First-principles data

Compound, Space group, Case, experiment, Method, Result
δ-ZnAu2(CN)4, -, -, -, DFT (r2SCAN), electron polaron mass 2.0 m₀
NbFe2Pt, P4/mmm, -, -, DFT (r2SCAN), Pt-site Vzz -4.04 ×10²¹ V/m²; EFG asymmetry (Pt) 0.00
intermetallic V5Co, "Cmmm, no. 65", -, -, DFT (r2SCAN), elastic tensor component C55 44.3 GPa
Zr4AuInC2, P-6m2, -, -, DFT (r2SCAN), elastic tensor component C44 36.7 GPa
platinum selenide (PtSe2), "P-3m1, no. 164", based on the r2SCAN crystal structure, "PtSe2 (1T, P-3m1): band gap = 0.62 eV (film, bilayer, scanning tunneling spectroscopy)", G₀W₀@PBE, calculated VBM–CBM gap 0.69 eV
intermetallic Sr2Rh3IrSn4, "P-4m2, no. 115", -, -, DFT (r2SCAN), Ir NQCC (absolute value) 142 MHz; highest zero-field quadrupole resonance frequency of the Ir nuclei 70.8 MHz
Fe2CoPt3, Cmmm, -, -, r²SCAN + spin-orbit coupling, Co orbital moment for magnetization along the b axis 0.111 Bohr magnetons
strontium iridium arsenide (SrIrAs2), "R-3m, no. 166", -, -, DFT (r2SCAN), Ir NQCC (absolute value) 192 MHz; highest zero-field quadrupole resonance frequency of the Ir nuclei 95.8 MHz
tetragonal Pb2ZrTiO6(100) [perovskite (110)] deposited on cubic Si(100), -, -, -, r²SCAN+rVV10, work per unit area to separate the interface into two free surfaces 1.48 J/m2; interface dipole potential step ΔV -2.15 eV
CuCrF6, R-3, at 300 K, -, r²SCAN+U, percentage ratio of third-order to harmonic forces under classical thermal sampling 19; percent of heat-carrying phonon scattering due to four-phonon processes 7; percentage of lattice thermal conductivity from wave-like tunnelling 3
intermetallic Ta2NbAu, "P4/mmm, no. 123", Au-197 Mossbauer data, -, DFT (r2SCAN), electric quadrupole splitting at the gold nucleus -2.08 mm/s; Au-site Vzz -19.6 ×10²¹ V/m²; EFG asymmetry (Au) 0.00
Zr3MnNi8, R3m, -, -, r²SCAN + spin-orbit coupling, local orbital moment on Mn for spin quantisation along the c axis 0.009 Bohr magnetons; orbital magnetic moment of manganese with spins along the a axis 0.014 Bohr magnetons